Computed values

the reaction Ru(PhEt)* → Ru(cyclo[C(CH2CH2)CHCHCHCHCH])* + H* on Ru(10-15) precovered with 13.3 O per nm² (1.35 nm² cell, PhEt: ethylbenzene) was studied in RPBE//rev-vdW-DF2 (remark: the surface itself rearranges; the search may have missed a lower arrangement of the layer), where its activation energy (E_a) relative to the adsorbed reactant state equals 2.62 eV.